First-principles data

When the reaction Ti(CH3)2Cp2(g) + 3 [Al(CH3)2Cl]2(g) + 13/2 H2(g) → Al3Ti(s) + 3 Al(CH3)Cl2(g) + 2 CpH(g) + 11 CH4(g) is calculated with optB88-vdW//rev-vdW-DF2 (remark: this method missed its lab check, putting depositions too far uphill), the electronic reaction energy is -1.87 eV, the reaction free energy with each gas at 1 bar (200 °C) is -4.61 eV, the reaction free energy with each gas at 1 bar (300 °C) is -5.32 eV and the reaction free energy with each gas at 1 bar (400 °C) is -5.99 eV. We ran optB88-vdW//rev-vdW-DF2 on the reaction Ni(tmeda)Cl2(g) + 2 Al(C2H5)3(g) → Ni(s) + 2 Al(C2H5)2Cl(g) + tmeda(g) + C2H4(g) + C2H6(g) (tmeda: tetramethylethylenediamine) (remark: this method missed its lab check, putting depositions too far uphill) and found that its electronic reaction energy is -1.53 eV, its reaction free energy with each gas at 1 bar (200 °C) is -3.19 eV, its reaction free energy with each gas at 1 bar (300 °C) is -3.50 eV and its reaction free energy with each gas at 1 bar (400 °C) is -3.81 eV. When the reaction 1/2 [RuF5]2(g) + 5/4 SiH4(g) → Ru(s) + 5/4 SiF4(g) + 5/2 H2(g) is calculated with r2SCAN+rVV10//rev-vdW-DF2 (remark: this method missed its lab check, putting depositions too far uphill), the electronic reaction energy is -9.88 eV, the reaction free energy with each gas at 1 bar (200 °C) is -11.00 eV, the reaction free energy with each gas at 1 bar (300 °C) is -11.21 eV and the reaction free energy with each gas at 1 bar (400 °C) is -11.43 eV. We ran optB88-vdW//rev-vdW-DF2 on deposition of solid Mo from gaseous Mo(CH₂CHCH₂)₄ and O₂ by Mo(CH₂CHCH₂)₄ + 6 O₂ → Mo + 12 CO + 10 H₂, with all other species gaseous (remark: this method missed its lab check, putting depositions too far uphill) and found that its electronic reaction energy is -10.28 eV, its reaction free energy with each gas at 1 bar (200 °C) is -23.01 eV, its reaction free energy with each gas at 1 bar (300 °C) is -25.17 eV and its reaction free energy with each gas at 1 bar (400 °C) is -27.34 eV. We ran optB88-vdW//rev-vdW-DF2 on the reaction Rh(EtCp)(CO)2(g) → Rh(s) + 19/20 cyclo[C(CHCH3)CHCHCHCH](g) + 2 CO(g) + 7/20 CH4(g) (remark: this method missed its lab check, putting depositions too far uphill) and found that its electronic reaction energy is 2.02 eV, its reaction free energy with each gas at 1 bar (200 °C) is 0.21 eV, its reaction free energy with each gas at 1 bar (300 °C) is -0.13 eV and its reaction free energy with each gas at 1 bar (400 °C) is -0.47 eV. We ran r2SCAN+rVV10//rev-vdW-DF2 on the reaction ScCp2Cl(g) + 4 Al(CH3)3(g) + H2(g) → Al3Sc(s) + AlCl(g) + 2 CpH(g) + 12 CH3(g) (remark: this method missed its lab check, putting depositions too far uphill) and found that its electronic reaction energy is 22.91 eV, its reaction free energy with each gas at 1 bar (200 °C) is 16.16 eV, its reaction free energy with each gas at 1 bar (300 °C) is 14.95 eV and its reaction free energy with each gas at 1 bar (400 °C) is 13.76 eV. When deposition of solid Ir from gaseous IrF₆ and CH₃CH(CH₃)OH by IrF₆ + 3 CH₃CH(CH₃)OH → Ir + 3 CH₃C(CH₂)OH + 6 HF, with all other species gaseous is calculated with rev-vdW-DF2 (remark: this method missed its lab check, putting depositions too far uphill), the electronic reaction energy is -2.35 eV, the reaction free energy with each gas at 1 bar (200 °C) is -6.15 eV, the reaction free energy with each gas at 1 bar (300 °C) is -6.88 eV and the reaction free energy with each gas at 1 bar (400 °C) is -7.61 eV. When the reaction 1/2 [Cu(iPr-amd)]2(g) + 3 AlH3(N(CH3)3)(g) → CuAl2(s) + AlH2(iPr-amd)(g) + 3 N(CH3)3(g) + 7/2 H2(g) (iPr-amd: N,N'-diisopropylacetamidinate) is calculated with RPBE//rev-vdW-DF2 (remark: this method missed its lab check, putting depositions too far uphill), the electronic reaction energy is -2.24 eV, the reaction free energy with each gas at 1 bar (200 °C) is -4.90 eV, the reaction free energy with each gas at 1 bar (300 °C) is -5.42 eV and the reaction free energy with each gas at 1 bar (400 °C) is -5.93 eV. When the reaction B2H6(g) → 2 B(s) + 3 H2(g) is calculated with rev-vdW-DF2 (remark: not checked against measurements), the electronic reaction energy is -0.13 eV, the reaction free energy with each gas at 1 bar (200 °C) is -1.41 eV, the reaction free energy with each gas at 1 bar (300 °C) is -1.61 eV and the reaction free energy with each gas at 1 bar (400 °C) is -1.82 eV. We ran r2SCAN+rVV10//rev-vdW-DF2 on the reaction Cu(hfac)2(g) + 6 Al(CH3)2Cl(g) → CuAl(s) + 2 Al(hfac)(CH3)2(g) + 3 Al(CH3)Cl2(g) + 5 CH3(g) (hfac: hexafluoroacetylacetonate) (remark: this method missed its lab check, putting depositions too far uphill) and found that its electronic reaction energy is 3.28 eV, its reaction free energy with each gas at 1 bar (200 °C) is 1.22 eV, its reaction free energy with each gas at 1 bar (300 °C) is 0.87 eV and its reaction free energy with each gas at 1 bar (400 °C) is 0.53 eV. We ran r2SCAN+rVV10//rev-vdW-DF2 on the reaction Co(acac)2(g) + 2 SiH2I2(g) → CoSi2(s) + 3 C2H2(g) + 4 CO(g) + 6 H2(g) + 2 I2(g) (acac: acetylacetonate) (remark: this method missed its lab check, putting depositions too far uphill) and found that its electronic reaction energy is 16.01 eV, its reaction free energy with each gas at 1 bar (200 °C) is 6.59 eV, its reaction free energy with each gas at 1 bar (300 °C) is 4.93 eV and its reaction free energy with each gas at 1 bar (400 °C) is 3.27 eV. We ran RPBE//rev-vdW-DF2 on the reaction Ru(C6H6)(chd)(g) + 2 SiHCl3(g) → RuSi(s) + 2 C6H6(g) + SiCl4(g) + H2(g) + 2 HCl(g) (chd: 1,3-cyclohexadiene) (remark: this method missed its lab check, putting depositions too far uphill) and found that its electronic reaction energy is -1.01 eV, its reaction free energy with each gas at 1 bar (200 °C) is -3.08 eV, its reaction free energy with each gas at 1 bar (300 °C) is -3.46 eV and its reaction free energy with each gas at 1 bar (400 °C) is -3.83 eV.